{"compound": "Mo diffusion along the coincidence interface of Ir(111) with O-terminated α-quartz SiO2(0001)", "system": "matched at 13:4 surface cells, rotated by 13.9°, SiO2 strained by -0.4% and -0.4%", "method": "RPBE", "remark": "the same calculation in r2SCAN missed its lab check; an idealized interface", "vacancy-mediated migration barrier of substitutional Mo on Ir sites along [1̄01], as an Mo–vacancy pair [eV]": 2.80, "vacancy-mediated migration barrier of substitutional Mo on Ir sites along [12̄1], as an Mo–vacancy pair [eV]": 2.80}